DFT results

At the r2SCAN level, an O atom (bonded to 2 In and 2 Ga at 1.96 to 2.17 Å) in InGaZnO4 in the amorphous phase (pristine, quenched model 7) (remark: such values missed their lab check; a learned potential made the glass) shows a ¹⁷O NMR quadrupolar coupling parameter C_Q of 1.35 MHz and an asymmetry ηQ of the quadrupole coupling tensor of 0.34.